Ta5Te2, Nb substituting for Ta (next to 13 Ta and 1 Te) in a sheet, 1 in 20; r²SCAN+SOC; vacuum work function 3.8 eV
AgAl3Ti2 (Cmmm), (010) surface, 6.2 Å slab; r²SCAN; surface formation energy 2.0 J m-2